RPBE//rev-vdW-DF2 run on BH₂OC(CF₃)(CHC(CF₃)(O))(a) → BHOC(CF₃)(CHC(CF₃)(O))(a) + H(a) on iridium(211) (remark: not checked against measurements; a bond is so stretched that an adsorbate may be little more than its pieces) finished: ΔE of reaction with adsorbates at infinite separation = -0.46 eV
r2SCAN on HSE06 geometries run on diamond cubic elemental silicon (Fd3̄m), Ge–Fe complex (Ge_Si–Feᵢ), charge +1, spin 3/2, about Cs symmetry, nucleus: Si with 4 Si at 2.36 to 2.43 Å and 1 Fe at 2.68 Å, 2.68 Å from the atom with the most spin (remark: the isotropic part lacks core polarization) finished: A_iso(²⁹Si) = -6.31 MHz, ²⁹Si anisotropic HFCC A_aniso (A∥ = A_iso + 2A_aniso) = -1.57 MHz
RPBE ΔSCF on r2SCAN+rVV10 geometries run on TiN(111), with a full layer of O in the places of the next N, surface O atom (bonded to 3 Ti; level with the surface's top heavy atom; one of 12 alike) (remark: its lab check passed, but had no case like this; an idealized termination) finished: binding energy E_b of the oxygen 1s level with respect to the Fermi energy after calibration to one experimental line = 529.89 eV
HSE06 ΔSCF on r2SCAN+rVV10 geometries run on 4H-SiC(0001) surface with one OH bonded to each topmost Si atom, Cl atom (in ClMoO2; bonded to Mo) of the adsorbed product of the step O-H* + MoO2Cl2 → O-MoO2Cl* + HCl, adsorbate coverage of 1.02 per nm² (remark: its lab check passed, but had no case like this; an idealized termination; the product may have lower forms) finished: chlorine 2p3/2 ionisation energy referred to the adsorbate-free surface's vacuum level after calibration against a single measured line = 203.39 eV